Nb2As (space group Pnma, no. 62) was studied in r²SCAN, where its nearest-neighbour bond length d(Nb–As) equals 2.57 Å.
Within r2SCAN+rVV10, C14H8CuF4N4O4 (space group P-1) is found to have a nearest-neighbour bond length d(Cu–N) of 1.96 Å.
Within r2SCAN+rVV10, MgInPuCl6 (space group P-31c, no. 163) is found to have a nearest-neighbour bond length d(Mg–Cl) of 2.51 Å, a nearest-neighbour bond length d(Pu–Cl) of 2.73 Å and a nearest-neighbour bond length d(In–Cl) of 3.13 Å.
Within r²SCAN, Zr2NiPdAg2In2 (space group P-4m2, no. 115) is found to have a nearest-neighbour bond length d(Zr–Ag) of 2.82 Å, a nearest-neighbour bond length d(Zr–Ni) of 2.82 Å, a nearest-neighbour bond length d(Ag–In) of 2.84 Å, a nearest-neighbour bond length d(Ni–In) of 2.84 Å and a nearest-neighbour bond length d(Pd–In) of 2.88 Å.
Within r²SCAN, Mn2Pd5Ga (space group Pbam) is found to have a nearest-neighbour bond length d(Pd–Ga) of 2.56 Å and a nearest-neighbour bond length d(Mn–Pd) of 2.67 Å.
Ta2RuPdSn2 (space group I-42d) was studied in r²SCAN, where its nearest-neighbour bond length d(Ta–Ru) equals 2.64 Å and its nearest-neighbour bond length d(Pd–Sn) equals 2.67 Å.
Within r2SCAN+rVV10, Fr2MoO2S2 (space group C2/c, no. 15) is found to have a nearest-neighbour bond length d(Mo–O) of 1.75 Å, a nearest-neighbour bond length d(Mo–S) of 2.22 Å and a nearest-neighbour bond length d(Fr–O) of 3.07 Å.
YInSe2 (space group R-3m) was studied in r2SCAN+rVV10, where its nearest-neighbour bond length d(Y–Se) equals 2.87 Å and its nearest-neighbour bond length d(In–Se) equals 3.25 Å.